r2SCAN+rVV10 run on La2AgInSe5 (Cmc21) finished: electron density-of-states effective mass = 0.34 m_0, effective density of states in the conduction band at 300 K = 5e+18 cm^-3, energy separation to the next conduction band = 0.34 eV, hole effective mass = 1.2 m_0, mdh* = 2.2 m_0, NV (300 K) = 8.4e+19 cm^-3
r²SCAN run on hexagonal Al1 Ir1 Mg1 (P6̄2m) finished: second-order elastic constant C11 = 180 GPa, second-order elastic constant C12 = 107 GPa, second-order elastic constant C13 = 107 GPa, second-order elastic constant C33 = 174 GPa, second-order elastic constant C44 = 54.0 GPa
r²SCAN run on tetragonal Mg1 Rh2 Zr1 (P4/mmm) finished: plasma energy ħω_p = 3.12 eV, RMS Fermi velocity = 4.41 ×10⁵ m/s, ρ·λ = 25.7 ×10⁻¹⁶ Ω m², minimum plasma frequency = 3.09 eV, plasma frequency along the direction where it is highest = 3.18 eV, resistivity–mean free path product along the best axis = 24.1 ×10⁻¹⁶ Ω m²
r²SCAN run on tetragonal Ir4 Pt5 Rh4 (I4/m) finished: mean Bader effective charge QB of Rh = 0.18 e, mean Bader effective charge QB of Ir = 0.03 e, mean Bader effective charge QB of Pt = -0.17 e
r2SCAN+rVV10 run on triclinic C₂₁H₁₆NOP (P1̄) finished: ΔE(VB1–VB2) = 0.06 eV
r²SCAN run on tetragonal Al6 Hf1 Ti1 (P4/mmm) finished: real part of the dielectric function at 633 nm = 1.4, imaginary dielectric function ε2(633 nm) = 13
r²SCAN run on tetragonal Ag1 Au2 Sr2 (P4/mbm) finished: N(EF) including spin-orbit coupling = 0.34 per eV per atom
r²SCAN run on La17Al4Si9N33 (F-43m) finished: E_form = -1.59 eV per atom